O/TaSi2(10-12) with Si termination, O present as an atomic layer, O at a coverage of 9.8 × 10¹⁸ atoms m⁻² by rev-vdW-DF2 (remark: this method missed its lab check on pure metals; metastable, as a structure with one of the layer's atoms under the surface lies lower) -> average binding energy per O with μ_O = E(H2O, g) − E(H2, g), negative if exothermic -1.48 eV
layer of O atoms adsorbed on the Ru(10-10) surface, O at a coverage of 10.1 × 10¹⁸ atoms m⁻² by rev-vdW-DF2 (remark: this method missed its lab check on pure metals) -> average binding energy per O with μ_O = E(H2O, g) − E(H2, g), negative if exothermic -0.20 eV